Simulation summary

Formula	System	Method	Remark	Result
hydroxylated m-HfO2(-111) with terminal and bridging OH coverages of 2.3 and 2.3 nm⁻²	C atom (bonded to 3 H and C) of intact adsorbed HNEtMe, adsorbed at a surface density of 0.76 × 10¹⁴ per cm²	HSE06 ΔSCF on r2SCAN+rVV10 geometries	its lab check passed, but had no case like this	BE(C 1s) relative to E_vac of the surface prior to adsorption (single-line experimental calibration) 289.98 eV
bare Mo(110) slab	C atom (bonded to 3 H and F) of intact adsorbed CH3F, adsorbed at a surface density of 0.89 × 10¹⁴ per cm²	PBEsol ΔSCF on r2SCAN+rVV10 geometries	its lab check passed, but had no case like this	C 1s core-level binding energy (CLBE, Fermi-level reference, aligned to one measured peak) 286.81 eV
bare W(110) slab	C atom (bonded to O and W, and to 3 W of the surface; C-O 1.38 Å, C-W 2.59 Å, C-surface W 2.02 to 2.29 Å; one of 2 alike) of intact adsorbed W(CO)6, adsorbed at a surface density of 0.88 × 10¹⁴ per cm²	PBEsol ΔSCF on r2SCAN+rVV10 geometries	its lab check passed, but had no case like this; partly dissociated, with a bond stretched by over 18%; at best metastable, as a reacted form is lower	C 1s core-level binding energy (CLBE, Fermi-level reference, aligned to one measured peak) 284.60 eV
(101) surface of α-cristobalite SiO2 bearing 2.4 trimethylsiloxy and 2.4 OH groups per square nanometer	C atom (in a molecule with no bond to the surface; bonded to 3 C and Hf; one of 2 alike) of intact adsorbed Hf(MeCp)2Me(OMe), adsorbed at a surface density of 0.61 × 10¹⁴ per cm²	r2SCAN ΔSCF on r2SCAN+rVV10 geometries	its lab check passed, but had no case like this; one of several forms of this termination	BE(C 1s) relative to E_vac of the surface prior to adsorption (single-line experimental calibration) 289.10 eV
pristine p(2×2)-reconstructed Ge(100) with buckled dimers	C atom (in C4H10Al; bonded to 3 H and C; one of 2 alike) of reacted AlEt3 (split into C4H10Al (on Ge) and C2H5 (on Ge)), adsorbed at a surface density of 0.78 × 10¹⁴ per cm²	r2SCAN ΔSCF on r2SCAN+rVV10 geometries	its lab check passed, but had no case like this; other products may be lower	BE(C 1s) relative to E_vac of the surface prior to adsorption (single-line experimental calibration) 289.34 eV
OH-terminated α-Al2O3(0001) with terminal and bridging OH densities of 5.1 and 5.1 nm⁻², respectively	C atom (in C9H24HfN3; bonded to 2 H, N and C; one of 3 alike) of the adsorbed product of the step O-H* + Hf(NEtMe)4 → O-Hf(NEtMe)3* + HNEtMe, adsorbed at a surface density of 0.73 × 10¹⁴ per cm²	PBEsol ΔSCF on r2SCAN+rVV10 geometries	its lab check passed, but had no case like this; the product may have lower forms	BE(C 1s) relative to E_vac of the surface prior to adsorption (single-line experimental calibration) 290.39 eV
bare Al(111) slab	C atom (in CO; bonded to O, and to Al of the surface) of the adsorbed product of the step Co(C5H5)(CO)* → Co(C5H5)* + CO* (earlier: CoCp(CO)2 dissociates at its bond to CO), adsorbed at a surface density of 0.91 × 10¹⁴ per cm²	PBEsol ΔSCF on r2SCAN+rVV10 geometries	its lab check passed, but had no case like this; the product may have lower forms	C 1s core-level binding energy (CLBE, Fermi-level reference, aligned to one measured peak) 285.77 eV
1 ML H(fcc)/Ru(0001)	C atom (bonded to 3 H and N; one of 3 alike) of intact adsorbed AlH3(NMe3), adsorbed at a surface density of 0.99 × 10¹⁴ per cm²	RPBE ΔSCF on r2SCAN+rVV10 geometries	its lab check passed, but had no case like this; the hole is probably overscreened in this small cell; a charge-transfer final state, so the main line may lie higher	C 1s core-level binding energy (CLBE, Fermi-level reference, aligned to one measured peak) 286.98 eV